{"compound": "C15 ZrZn2", "space_group": "Fd-3m", "system": "(1 1 0) face, Zn termination above ZrZn and, on the other side, ZrZn termination above Zn", "method": "DFT (r2SCAN)", "γ_avg [J/m²]": 1.77, "mean surface stress (f_xx + f_yy)/2 (tension positive) [N/m]": 1.3}